When ZnSnN2(010) surface in No. 26 is calculated with r²SCAN, the ionization potential (semilocal DFT) is 5.64 eV and the semilocal electron affinity χ = E_vac − EC is 5.18 eV.